{"compound": "CsRb₂Ag₃Sb₂", "space_group": "R-3m, No. 166", "method": "GGA-PBEsol", "m_h* (harmonic average over directions) [mₑ]": 0.589, "modulus of rigidity (Hill average) [GPa]": 9.92, "Hill-averaged Young's modulus [GPa]": 25.46, "C11 [GPa]": 32.30, "C12 [GPa]": 11.86, "C13 [GPa]": 13.39}
{"compound": "Zr₃S₅Te", "space_group": "R3, No. 146", "method": "r2SCAN+D3(BJ)", "m_h* (harmonic average over directions) [mₑ]": 0.456}